First-principles data

crystal; system; method; remark; result
low-density a-InGaZnO4 model with ρ = 5.53 g·cm⁻³; "In atom (bonded to 5 O; to 6 O without the defect; 2.38 Å from the defect) at an O vacancy (charge 0; the missing O was bonded to 3 In and 1 Ga; nearest metals In at 2.2 Å, Ga at 2.2 Å, In at 2.4 Å, In at 2.8 Å and In at 3.0 Å)"; r2SCAN; "such values missed their lab check, which had only other elements; a learned potential made the glass"; "C_Q(¹¹⁵In) 138 MHz; electric-field-gradient (EFG) asymmetry η 0.81"
amorphous InGaO_x (In/Ga = 3/1); "In atom (bonded to 6 O; 3.12 Å from the defect) at interstitial H (charge +1; as a hydroxyl; nearest metals In at 2.8 Å, Ga at 2.9 Å, In at 2.9 Å, In at 3.1 Å and In at 3.1 Å)"; LAK on r2SCAN geometries; "such values missed their lab check, which had only other elements; a learned potential made the glass; includes a lasting rearrangement of the glass"; C_Q(¹¹⁵In) 251 MHz
amorphous form of In2O3; "In atom (bonded to 5 O; to 6 O without the defect; 2.52 Å from the defect) at an O vacancy holding two H (charge +2; as one H on metal and a hydroxyl; the missing O was bonded to 4 In; nearest metals In at 1.9 Å, In at 2.2 Å, In at 2.3 Å, In at 2.5 Å and In at 3.7 Å)"; LAK on r2SCAN geometries; "such values missed their lab check, which had only other elements; a learned potential made the glass"; C_Q(¹¹⁵In) -278 MHz